Compound  Case  Method  Remark  0 K thermochemical threshold energy [eV]
gas-phase dissociative electron attachment e⁻ + AcOtBu → tBu + OAc⁻  parent molecule: tert-butyl acetate  r2SCAN-D4//ωB97X-D3(BJ)  not checked against measurements  0.30
gas-phase dissociative electron attachment e⁻ + AlMe(AsH3) → Al(AsH3) + CH3⁻  -  ωB97M-V//ωB97X-D3(BJ)  not checked against measurements  2.98
gas-phase dissociative ionization e⁻ + Bi(NMe2)2 → Bi(NMe2) + NMe2⁺ + 2 e⁻  -  PBE0-D3(BJ)//ωB97X-D3(BJ)  not checked against measurements; a ground state's spin is unsure; the ion is taken intact, though it has a lower isomer  10.06
gas-phase dissociative electron attachment e⁻ + SnMeI3 → SnMeI2⁻ + I  -  PBE0-D3(BJ)//ωB97X-D3(BJ)  not checked against measurements  -0.58
ionizing electron–TiCl(NH2)3 collision in the gas phase that yields the TiCl(NH2)2 cation, a neutral NH2 fragment and 2 free electrons  -  CCSD(T)//ωB97X-D3(BJ)  not checked against measurements; some of this molecule's thresholds have a large triples correction  10.91
the gas-phase dissociative electron attachment e⁻ + n-C3F7OCF=CF2 → CF3CF2CFOCFCF2 + F⁻  parent molecule: perfluoro(propyl vinyl ether)  r2SCAN-D4//ωB97X-D3(BJ)  not checked against measurements  1.73
gas-phase dissociative electron attachment e⁻ + MoCl2(OMe) → MoCl2⁻ + OCH3  -  ωB97M-V//ωB97X-D3(BJ)  not checked against measurements  1.43
dissociative attachment process e + TaH2 → H⁻ + TaH in the gas phase  -  r2SCAN-D4//ωB97X-D3(BJ)  not checked against measurements; a ground state's spin is unsure  2.23